Calculated properties

WMoSSe<sub>3</sub>, point defect V<sub>Se</sub>[0] (site 1 of 3) in a sheet, cell size N<sub>atoms</sub> = 36 by optB88-vdW (remark: doubtful) -> electron affinity 4.71 eV
Ga<sub>4</sub>Al<sub>4</sub>N<sub>7</sub>P in Cm by HSE12 -> calculated widest gap near the Fermi level 1.260 eV, calculated gap between filled and empty levels 1.260 eV
Ni<sub>6</sub>SnSe<sub>2</sub> in I4mm by SOGGA (remark: doubtful: it includes the strain energy of another functional's geometry) -> formation energy -0.28 eV/atom
Mg<sub>4</sub>ZnCdO<sub>6</sub> in Pm by PBEsol -> calculated band gap 2.00 eV
ScO<sub>2</sub> (scandium dioxide) in C2/m, (0 1 0) surface, 8.4 Å thick film by GW (G0W0 from PBE) -> calculated smallest direct gap 4.808 eV
Re<sub>2</sub>SSe<sub>3</sub> in P-1, sheet, 1L by MS0 -> electron affinity 3.96 eV
BaSrZr2As4O16 in C2/m by HSE06 -> formation energy -2.32 eV/atom
Pd<sub>7</sub>GaAs<sub>2</sub> in I4/mmm by PBEsol -> density of states within about 0.4 eV of the Fermi level 0.360 states/eV per atom